First-principles data

Task: estimate the TASK result for interstitial O near the interface of amorphous HfO2 on amorphous In2O3 (1.1 Å into the amorphous In2O3 from interface 2, bonded to 2 In + 1 O at charge +2, bonded to 1 Hf + 3 In at charge -2) (remark: one site in one model; includes a wider rearrangement of the stack; the defect moves or rebonds away from this site; not converged with the cell's size; the same calculation in HSE06 missed its lab check).
Answer: effective correlation energy U_eff at charge state -1 -0.73 eV

Q: What does r2SCAN+rVV10 give for the band of the O-H stretch of OH bonded to two Al (the lower in wavenumber of 2 such; 3 modes per cell) at the reacting site before the step Ru(dmbd)(CO)3 → Ru(dmbd)(CO)2* + CO (dmbd = 2,3-dimethylbutadiene) on hydroxylated (0001) surface of α-Al2O3 at a bridging OH coverage of 15.3 nm⁻² (supercell cross-section 1.4 nm²) (remark: not checked against measurements)?
A: The IR intensity per cell with the field normal to the surface is 23 km/mol.

Q: What does HSE06 give for the point defect Cd_Ce in ceria (CeO2) (remark: r2SCAN misplaces the host's 4f levels; the host's gap may be too narrow)?
A: The trap level Et − Ev (+/0) is 1.20 eV, the trap depth Ec − Et (+/0) is 2.42 eV, the trap level Et − Ev (0/2-) is 1.45 eV and the trap depth Ec − Et (0/2-) is 2.18 eV.

Task: estimate the harmonic transition-state theory on RPBE//rev-vdW-DF2 result for the step CNH* → NH* + C* on θ-CuAl2(101) terminated by both Al and Cu.
Answer: log10(k1/s⁻¹), forward step, T = 200 °C 3.7, log10(k1/s⁻¹), forward step, T = 300 °C 5.3 and log10(k1/s⁻¹), forward step, T = 400 °C 6.5

Q: What does harmonic transition-state theory on RPBE//rev-vdW-DF2 give for the dissociation step *AlH2(CH3) → *AlH2 + *CH3 on the (110) facet of RuAl terminated by both Al and Ru (remark: the barrier may be far too high, as the path may not begin at the reactant's lowest pose; no saddle, as the path falls straight to the products)?
A: The log10 of the reverse rate constant in s⁻¹ at 300 °C, per site at unit coverages is 10.5 and the log₁₀ of the surface reaction probability per collision from the gas phase at 300 °C is 0.0.

Q: What does rev-vdW-DF2 give for the reaction Al(CH3CH(CH2)CH3)2(Cp)* → Al(CH3CH(CH2)CH3)(Cp)* + CH3CH(CH2)CH3* on Al/Cu-terminated η2-CuAl(001) (axes b < c < a) (remark: this method missed its lab check)?
A: The transition-state level on the energy profile, with the gas-phase reactant as zero is -1.60 eV.

Q: What does PBEsol give for 1L In2Se2Te (α-In2Se3 prototype, bottom→top Se-In-Te-In-Se) (in a form that is polar, but stacked as AbBaC, on the polar form's lattice) (remark: not checked against measurements; rough, as the gap is nearly or fully closed; the gap closes away from the polar form, so it's sensitive to the k-mesh)?
A: The E − E_polar is 5.40 meV per 5-atom cell.

Q: What does r2SCAN give for the polar Pca2₁ phase of Hf0.5Zr0.5O2 with 3.12 cat.% Zn and compensating vacancies on 1.56% of O sites (uniform switching through the tetragonal structure, (111) film, ε_biax = 0%, one quasirandom Zr16Hf15ZnO63 cell) (remark: the same calculation in r2SCAN+rVV10 missed its lab check; real films switch at far lower fields)?
A: The intrinsic coercive field from the maximum slope of the switching path, forward is 11.1 MV/cm and the backward intrinsic coercive field (maximum-slope estimate from the switching path) is 10.5 MV/cm.